Computed values

| crystal | theory | C-H distance in the transition state (breaking bond) [Å] | H-O distance in the transition state (forming bond) [Å] | magnitude of the transition state's imaginary frequency (rigid slab) [cm-1] | net Bader charge on the adsorbate in the transition state [e] | zero-point correction to the forward barrier [eV] |
|---|---|---|---|---|---|---|
| step from cyclo[C(CH2CH3)CH(O)CHCHCHCH]* and O* (initial state) to cyclo[C(CH2CH2)CH(O)CHCHCHCH]* and OH* (final state) on the Ru(10-15) facet | rev-vdW-DF2 | 1.43 | 1.24 | 1337 | -1.61 | -0.13 |